DFT results

RbAg3S2 in C2/m | r2SCAN | bulk elastic modulus 36 GPa